Computed values

Q: What does DFT-r2SCAN give for Mo at the fcc Rh Σ9 (221)[1-10] symmetric tilt GB (solute on the Rh site 3.6 Å away from the interface plane, boundary area of 0.87 nm² per solute atom) (remark: this method missed its lab check)?
A: The impurity segregation energy with respect to the substitutional position in bulk Rh (negative = attractive) is -0.17 eV.